Relaxed structures from a DFT study of the gas-phase ligand exchange NiCl2 + SiH2Cl2 → NiHCl + SiHCl3

They can include metastable forms and fragments. Learned potentials proposed many of the starting structures.

The reactants' complex (4 Cl, 2 H, 1 Ni and 1 Si atoms, triplet), relaxed in ωB97X-D3(BJ):
8
pbc="F F F"
Ni 1.511 1.048 1.075
Cl 1.965 0.632 -0.968
Cl 1.693 1.747 3.052
Cl -2.754 -1.541 -0.763
Si -0.909 -0.678 -0.804
H -0.947 0.477 -1.705
H 0.094 -1.718 -1.048
Cl -0.654 0.033 1.16

An intermediate (4 Cl, 2 H, 1 Ni and 1 Si atoms, triplet), relaxed in ωB97X-D3(BJ):
8
pbc="F F F"
Ni 0.865 0.91 0.844
Cl 2.123 2.066 2.066
Cl -1.502 0.424 1.102
Cl 0.515 0.989 -1.558
Si -0.609 -0.597 -0.59
H 0.714 -0.703 0.387
H -1.788 -0.468 -1.46
Cl -0.318 -2.621 -0.792

An intermediate (4 Cl, 2 H, 1 Ni and 1 Si atoms, triplet), relaxed in ωB97X-V:
8
pbc="F F F"
Ni 0.846 0.898 0.828
Cl 2.117 2.033 2.056
Cl -1.503 0.432 1.105
Cl 0.515 0.998 -1.556
Si -0.608 -0.593 -0.589
H 0.72 -0.68 0.397
H -1.788 -0.472 -1.461
Cl -0.3 -2.616 -0.78
